Simulation summary

r²SCAN + T-matrix and Boltzmann transport run on GaP (gallium phosphide), Sb_Ga center, uncharged (remark: this method missed its lab check; its structure depends on the supercell's size) finished: κ_lat(300 K) at a defect concentration of 1×10¹⁷ cm⁻³ = 101 W/m-K, lattice thermal conductivity at 300 K for a defect concentration of 1 × 10¹⁸ cm⁻³ = 86.6 W/m-K, κ_lat(300 K) at a defect concentration of 1×10¹⁹ cm⁻³ = 53.3 W/m-K, κph (T = 300 K, N_def = 1 × 10²⁰ cm⁻³) = 23.3 W/m-K
PBEsol (partly with r²SCAN force constants) + T-matrix and Boltzmann transport run on zincblende Ge₀.₅Si₀.₅ (F-43m), Pd_Ge center, ordered structure, neutral charge state (remark: the same calculation in r2SCAN missed its lab check; rough, as its electronic state depends on the k-points; the real, disordered material conducts heat much less well; the force constants are rough) finished: κ_lat(300 K) at a defect concentration of 1×10¹⁷ cm⁻³ = 106 W/m-K, lattice thermal conductivity at 300 K for a defect concentration of 1 × 10¹⁸ cm⁻³ = 94.2 W/m-K, κ_lat(300 K) at a defect concentration of 1×10¹⁹ cm⁻³ = 60.6 W/m-K, κph (T = 300 K, N_def = 1 × 10²⁰ cm⁻³) = 23.9 W/m-K
PBEsol (partly with r²SCAN force constants) + T-matrix and Boltzmann transport run on ZnInGaO₄ (indium gallium zinc oxide) (R3m), Sc_Ga center, ordered structural model, uncharged defect, orientation-averaged (remark: the same calculation in r2SCAN missed its lab check; the real, disordered material conducts heat much less well) finished: κ_lat(300 K) at a defect concentration of 1×10¹⁷ cm⁻³ = 23.2 W/m-K, lattice thermal conductivity at 300 K for a defect concentration of 1 × 10¹⁸ cm⁻³ = 23.2 W/m-K, κ_lat(300 K) at a defect concentration of 1×10¹⁹ cm⁻³ = 23.2 W/m-K, κph (T = 300 K, N_def = 1 × 10²⁰ cm⁻³) = 22.7 W/m-K, κ_lat(300 K) at a defect concentration of 1×10²¹ cm⁻³ = 19.8 W/m-K
r²SCAN + T-matrix and Boltzmann transport run on 4H-silicon carbide, P_C center, 4H, C(k) site, q = +1, defect concentration 1×10²⁰ cm⁻³, free-carrier scattering neglected, directionally averaged (remark: this method missed its lab check on dopants that give free carriers) finished: lattice thermal conductivity κL at 300 K in the mass-only approximation for defect scattering = 348 W/m-K
PBEsol (partly with r²SCAN force constants) + T-matrix and Boltzmann transport run on AlSb (aluminum antimonide), Ge_Sb center, defects of charge -1 at 1 × 10²⁰ cm⁻³, no scattering by free electrons or holes (remark: the same calculation in r2SCAN missed its lab check on dopants that give free carriers) finished: lattice thermal conductivity κL at 300 K in the mass-only approximation for defect scattering = 33.3 W/m-K
HSE06 (partly with r²SCAN force constants) + T-matrix and Boltzmann transport run on diamond cubic Si (Fd-3m), Pt on Si's site, charge +1, 1 unpaired electron, no free-carrier scattering (remark: the same calculation in r2SCAN missed its lab check on dopants that give free carriers; leaves out scattering by the defect's spin or reorientation; rough, as it's largely extrapolated to long waves; rough, as its electronic state depends on the k-points) finished: κ_lat(300 K) at a defect concentration of 1×10²¹ cm⁻³ = 10.2 W/m-K
r²SCAN + T-matrix and Boltzmann transport run on BN (F-43m), C on B's site, charge +1, no free-carrier scattering, 1e20 defects/cm³ (remark: this method missed its lab check on dopants that give free carriers) finished: lattice thermal conductivity κL at 300 K in the mass-only approximation for defect scattering = 811 W/m-K
HSE06 (partly with r²SCAN force constants) + T-matrix and Boltzmann transport run on monoclinic HfO2 (P21/c), As on O's site, threefold O site, charge -1, As relaxed off the site, no free-carrier scattering, averaged over directions (remark: the same calculation in r2SCAN missed its lab check on dopants that give free carriers; the defect's scattering is probably a little low; the host's anharmonic force constants fit less well than usual) finished: κ_lat(300 K) at a defect concentration of 1×10¹⁷ cm⁻³ = 13.0 W/m-K, lattice thermal conductivity at 300 K for a defect concentration of 1 × 10¹⁸ cm⁻³ = 13.0 W/m-K, κ_lat(300 K) at a defect concentration of 1×10¹⁹ cm⁻³ = 12.4 W/m-K, κph (T = 300 K, N_def = 1 × 10²⁰ cm⁻³) = 9.39 W/m-K, κ_lat(300 K) at a defect concentration of 1×10²¹ cm⁻³ = 4.57 W/m-K
HSE06 (partly with r²SCAN force constants) + T-matrix and Boltzmann transport run on AlN (aluminum nitride), P_N center, neutral defects, 1 × 10²⁰ cm⁻³, directionally averaged (remark: the same calculation in r2SCAN missed its lab check) finished: LTC at 300 K with a 20 nm boundary MFP = 29.4 W/m-K, LTC at 300 K with a 100 nm boundary MFP = 62.6 W/m-K, LTC at 300 K with a 1000 nm boundary MFP = 111 W/m-K
HSE06 (partly with r²SCAN force constants) + T-matrix and Boltzmann transport run on corundum-type gallium oxide, P_O center, defects of charge -1 at 1 × 10²⁰ cm⁻³, no scattering by free electrons or holes (remark: the same calculation in r2SCAN missed its lab check on dopants that give free carriers; the defect's scattering is probably a little low) finished: lattice thermal conductivity perpendicular to the c axis at 300 K = 11.0 W/m-K, lattice thermal conductivity along the c axis at 300 K = 12.2 W/m-K
PBEsol (partly with r²SCAN force constants) + T-matrix and Boltzmann transport run on c-boron arsenide, Znᵢ center, q = +2, without phonon-carrier scattering (remark: the same calculation in r2SCAN missed its lab check on dopants that give free carriers) finished: κ_lat(300 K) at a defect concentration of 1×10¹⁷ cm⁻³ = 1220 W/m-K, lattice thermal conductivity at 300 K for a defect concentration of 1 × 10¹⁸ cm⁻³ = 1000 W/m-K, κ_lat(300 K) at a defect concentration of 1×10¹⁹ cm⁻³ = 433 W/m-K, κph (T = 300 K, N_def = 1 × 10²⁰ cm⁻³) = 130 W/m-K, κ_lat(300 K) at a defect concentration of 1×10²¹ cm⁻³ = 52.5 W/m-K
PBEsol (partly with r²SCAN force constants) + T-matrix and Boltzmann transport run on GaAs (gallium arsenide), Ba_Ga center, defect charge -1, Ba in a relaxed off-site position, scattering by free carriers excluded, 1e20 defects per cm³ (remark: the same calculation in r2SCAN missed its lab check on dopants that give free carriers; the defect's scattering is probably a little low; from a small supercell, whose images affect the defect strongly; rough, as an atom is too loosely held to be harmonic) finished: lattice thermal conductivity at 300 K with defect scattering from force-constant changes only = 10.9 W/m-K
PBEsol (partly with r²SCAN force constants) + T-matrix and Boltzmann transport run on wurtzite ZnO (P63mc), Zr on Zn's site, charge +2, no free-carrier scattering, averaged over directions (remark: the same calculation in r2SCAN missed its lab check on dopants that give free carriers; the defect's scattering is probably a little low; the change in the bonds probably reaches beyond the atoms calculated) finished: κ_lat(300 K) at a defect concentration of 1×10¹⁷ cm⁻³ = 46.3 W/m-K, lattice thermal conductivity at 300 K for a defect concentration of 1 × 10¹⁸ cm⁻³ = 45.7 W/m-K, κ_lat(300 K) at a defect concentration of 1×10¹⁹ cm⁻³ = 42.0 W/m-K, κph (T = 300 K, N_def = 1 × 10²⁰ cm⁻³) = 29.5 W/m-K, κ_lat(300 K) at a defect concentration of 1×10²¹ cm⁻³ = 12.6 W/m-K
HSE06 (partly with r²SCAN force constants) + T-matrix and Boltzmann transport run on MgO (Fm-3m), K on Mg's site, charge -1, no free-carrier scattering, 1e20 defects/cm³ (remark: the same calculation in r2SCAN missed its lab check on dopants that give free carriers; the defect's scattering is probably a little low) finished: lattice thermal conductivity at 300 K with defect scattering from force-constant changes only = 45.0 W/m-K
r²SCAN + T-matrix and Boltzmann transport run on rutile germanium dioxide, Y_Ge center, defect charge -1, conc. 1E20 cm-3, w/o free-carrier scattering, directional avg. (remark: this method missed its lab check on dopants that give free carriers; rough, as an atom is too loosely held to be harmonic) finished: lattice thermal conductivity κL at 300 K in the mass-only approximation for defect scattering = 52.9 W/m-K
PBEsol (partly with r²SCAN force constants) + Boltzmann transport (3- and 4-phonon and isotope scattering) run on beta-Si3N4 (P63/m) (remark: the same calculation in r2SCAN missed its lab check; this method makes the pure crystal's conductivity far too high) finished: lattice thermal conductivity perpendicular to the c axis at 300 K = 112 W/m-K, lattice thermal conductivity along the c axis at 300 K = 265 W/m-K [lab value: thermal conductivity = 180 W/(m K) (β, along c, individual grain in sintered ceramic, thermoreflectance microscopy)]
PBEsol (partly with r²SCAN force constants) + T-matrix and Boltzmann transport run on InAs (indium arsenide), Liᵢ center, defects of charge +1 at 1 × 10²⁰ cm⁻³, no scattering by free electrons or holes (remark: the same calculation in r2SCAN missed its lab check on dopants that give free carriers; the defect's scattering is probably a little low; the host's gap nearly or wholly closes in this functional) finished: LTC at 300 K with a 20 nm boundary MFP = 2.70 W/m-K, LTC at 300 K with a 100 nm boundary MFP = 5.55 W/m-K, LTC at 300 K with a 1000 nm boundary MFP = 11.0 W/m-K
r²SCAN + T-matrix and Boltzmann transport run on alpha-alumina, Feᵢ center, defects of charge +2 at 1 × 10²⁰ cm⁻³, no scattering by free electrons or holes (remark: this method missed its lab check on dopants that give free carriers; the defect's scattering is probably a little low) finished: lattice thermal conductivity perpendicular to the c axis at 300 K = 30.7 W/m-K, lattice thermal conductivity along the c axis at 300 K = 32.0 W/m-K
r²SCAN + T-matrix and Boltzmann transport run on zinc-blende AlAs (F-43m), In on Al's site, neutral (remark: this method missed its lab check) finished: κ_lat(300 K) at a defect concentration of 1×10¹⁷ cm⁻³ = 100 W/m-K, lattice thermal conductivity at 300 K for a defect concentration of 1 × 10¹⁸ cm⁻³ = 96.2 W/m-K, κ_lat(300 K) at a defect concentration of 1×10¹⁹ cm⁻³ = 77.0 W/m-K, κph (T = 300 K, N_def = 1 × 10²⁰ cm⁻³) = 39.4 W/m-K, κ_lat(300 K) at a defect concentration of 1×10²¹ cm⁻³ = 14.9 W/m-K
r²SCAN + T-matrix and Boltzmann transport run on InP (indium phosphide), Sb_In center, defect charge +1, spin moment 1 μB, 1×10²⁰ defects per cm³, phonon-electron scattering not included (remark: this method missed its lab check on dopants that give free carriers; leaves out scattering by the defect's spin or reorientation) finished: lattice thermal conductivity κL at 300 K in the mass-only approximation for defect scattering = 63.1 W/m-K
PBEsol (partly with r²SCAN force constants) + T-matrix and Boltzmann transport run on C (carbon) (Fd-3m), In_C center, defects of charge -1 at 1 × 10²⁰ cm⁻³, no scattering by free electrons or holes (remark: the same calculation in r2SCAN missed its lab check on dopants that give free carriers; from a small supercell, whose images affect the defect strongly) finished: lattice thermal conductivity κL at 300 K in the mass-only approximation for defect scattering = 532 W/m-K, lattice thermal conductivity at 300 K with defect scattering from force-constant changes only = 870 W/m-K
HSE06 (partly with r²SCAN force constants) + T-matrix and Boltzmann transport run on bixbyite indium oxide, Ga_In center, In site with S₆ symmetry, charge state +2, free-carrier scattering neglected (remark: the same calculation in r2SCAN missed its lab check on dopants that give free carriers; the defect's scattering is probably a little low; rough, as an atom is too loosely held to be harmonic) finished: κ_lat(300 K) at a defect concentration of 1×10¹⁷ cm⁻³ = 12.7 W/m-K, lattice thermal conductivity at 300 K for a defect concentration of 1 × 10¹⁸ cm⁻³ = 12.7 W/m-K, κ_lat(300 K) at a defect concentration of 1×10¹⁹ cm⁻³ = 12.1 W/m-K, κph (T = 300 K, N_def = 1 × 10²⁰ cm⁻³) = 9.14 W/m-K
PBEsol (partly with r²SCAN force constants) + T-matrix and Boltzmann transport run on wurtzite BeO (P63mc), N on O's site, neutral, 1 unpaired electron, 1e20 defects/cm³ (remark: the same calculation in r2SCAN missed its lab check; leaves out scattering by the defect's spin or reorientation) finished: lattice thermal conductivity perpendicular to the c axis at 300 K = 193 W/m-K, lattice thermal conductivity along the c axis at 300 K = 185 W/m-K
r²SCAN + T-matrix and Boltzmann transport run on zincblende boron phosphide, C_B center, neutral charge state, 1 unpaired electron, defect concentration 1 × 10²⁰ cm⁻³ (remark: this method missed its lab check; leaves out scattering by the defect's spin or reorientation; sensitive to a small gap between the defect's levels) finished: lattice thermal conductivity κL at 300 K in the mass-only approximation for defect scattering = 472 W/m-K, lattice thermal conductivity at 300 K with defect scattering from force-constant changes only = 407 W/m-K